First-principles data

| formula | space group | system | functional | remark | result |
|---|---|---|---|---|---|
| SiClN(C(CH3)(NCH3))(CH3)* → SiN(C(CH3)(NCH3))(CH3)* + Cl* on the Co/Si-terminated CoSi2(110) surface | - | - | harmonic transition-state theory on rev-vdW-DF2 | this method missed its lab check on barriers; the saddle is mainly another motion than the bond's breaking | 200 °C forward rate constant, log10(k/s⁻¹) 3.0; 300 °C forward rate constant, log10(k/s⁻¹) 4.7; 400 °C forward rate constant, log10(k/s⁻¹) 5.9; log10 of the reverse rate constant in s⁻¹ at 300 °C, per site at unit coverages 1.0 |
| diamond (C) | - | pair made of substitutional Mg and substitutional Al, charge 0, spin 1/2, about Cs symmetry, nucleus: C with 4 C at 1.53 to 1.55 Å, 2.43 Å from the atom with the most spin, mean of 2 alike | PBEsol on HSE06 geometries | - | ¹³C isotropic hyperfine parameter a_iso 8.42 MHz; dipolar ¹³C hyperfine coupling constant T (A∥ = a_iso + 2T) 2.41 MHz; spin density integrated over the atom's Voronoi cell 0.017 electrons |
| N out-diffusion at the Al/Ni-terminated NiAl(110) surface | - | θ_N = 10.0 nm⁻² (7 atoms/cell), least-bound atom, IS: lowest minimum at depth 2.15–4.3 Å, FS: lowest subsurface minimum at depth ≤ 2.15 Å, rest of the adlayer still adsorbed | RPBE + harmonic transition-state theory on rescaled rev-vdW-DF2 geometries and vibrations | not checked against measurements; the layer reconstructs the surface, and other reconstructions may be lower | lg(k/s⁻¹) at 200 °C 12.4; lg(k/s⁻¹) at 300 °C 12.5; lg(k/s⁻¹) at 400 °C 12.6 |
| reaction 1.362 W(s) + HCHO(g) → 0.02128 W17O47(s) + WC(s) + H2(g) | - | - | r2SCAN+rVV10//rev-vdW-DF2 | not checked against measurements | reaction energy from total electronic energies -2.53 eV; Gibbs free energy change at 200 °C for gaseous reactants and products each at 1 bar -2.37 eV; Gibbs free energy change at 300 °C for gaseous reactants and products each at 1 bar -2.31 eV; Gibbs free energy change at 400 °C for gaseous reactants and products each at 1 bar -2.25 eV |
| a-InGaZnO (In:Ga:Zn = 1:1:4) | - | Zn atom (neighbours O at 1.89, 1.92 and 2.05 Å; nearest metal Ga at 2.87 Å; 2.05 Å from the defect) at an O vacancy with one H 2.5 Å away (charge 0; as H on metal; the missing O was bonded to 1 In, 1 Ga and 2 Zn; the metals nearest to the vacant site are Ga at 1.8 Å, Zn at 2.1 Å, In at 2.4 Å, Zn at 2.5 Å and Ga at 3.3 Å) | r2SCAN meta-GGA | a learned potential made the glass; this form is never the stable one in HSE06 | N_s↑ − N_s↓ in the atom's PAW sphere 0.013 electrons; p-electron spin moment of the atom within its PAW sphere 0.032 electrons; l = 2 spin population in the atom's PAW augmentation sphere 0.017 electrons |
| HfC | Fm-3m | in tension along [110], other stresses relaxed | RPBE | past the first instability in r2SCAN | true axial stress σ_t under 32.5% tensile strain 52.2 GPa; true axial stress σ_t under 35% tensile strain 51.0 GPa |
| ZrCpCl3 adsorbed on Al-terminated D023-ZrAl3(110) | - | - | r2SCAN+rVV10//rev-vdW-DF2 | the same calculation in rev-vdW-DF2 missed its lab check | adsorption energy (negative values indicate binding) -1.73 eV; energy of formation from Zr(s), CH4(g), HCl(g) and H2(g) -0.97 eV |
| Mo substituting for Al at the Σ5 (210)[001] symmetric tilt grain boundary in CsCl-type RuAl | - | one solute atom per 1.19 nm² | RPBE | not checked against measurements | solute-induced change in the work of separation per solute atom in the Rice-Wang model, lowest-energy site on either fracture surface (negative = embrittling) 0.19 eV |
| CH3CH2O on ruthenium(0001) with a chd precoverage of 1.9 per nm² | - | 1.59 nm² cell, chd: 1,3-cyclohexadiene | r2SCAN+rVV10//rev-vdW-DF2 | the same calculation in rev-vdW-DF2 missed its lab check on clean surfaces | reaction energy to form it from the gases CH4, H2O and H2 0.95 eV |
| a-Ga-Zn-O (cation ratio Ga:Zn = 1:5) | - | 10 O atoms (those within 4 Å of the defect) at an O vacancy (charge +2; the missing O was bonded to 1 Ga and 2 Zn; nearest metals Ga at 2.4 Å, Zn at 2.7 Å, Zn at 2.7 Å, Zn at 2.7 Å and Zn at 2.8 Å) | r2SCAN meta-GGA | not checked against measurements; a learned potential made the glass; without the cell's charged background, about 0.2 eV higher per unit of positive charge | average defect-induced change in the initial-state O 1s binding energy of the same atoms 0.04 eV |
| clean (111) surface of Cu | - | reaction Me* → CH2* + H* (ligand's decomposition on a metal; following CH4 → Me* + H), 0.88 nm² surface cell | RPBE//r2SCAN+rVV10 | - | ΔE‡ 1.46 eV; reverse barrier 0.50 eV |
| gas-phase abstraction reaction Ru(C4H6)(PhEt) + Br → Ru(cyclo[C(CH2CH2)CHCHCHCHCH])(CH2CHCHCH2) + HBr | - | PhEt: ethylbenzene | ωB97X-D3(BJ) | - | q_Ru (Hirshfeld, product 1) 0.32 e; length of the newly formed Br–H bond in the second product 1.42 Å; Mayer bond order between the newly bonded Br and H atoms in the second product 0.99; Hirshfeld charge at the Br center of the second product -0.10 e |